{"formula": "ordered ZnSe0.125Te0.875", "sg": "P3m1", "xc": "DFT-LDA", "computed widest band gap in the vicinity of the Fermi level [eV]": 0.614, "computed electronic gap between occupied and empty levels [eV]": 0.614}
{"formula": "InPO4", "sg": "I-4", "case": "neutral P-on-In antisite defect, supercell of 30 atoms", "experiment": "undoped InPO4 (orthorhombic, Cmcm): band gap 4.5 eV", "xc": "HSE", "computed widest band gap in the vicinity of the Fermi level [eV]": 4.495, "computed electronic gap between occupied and empty levels [eV]": 4.495}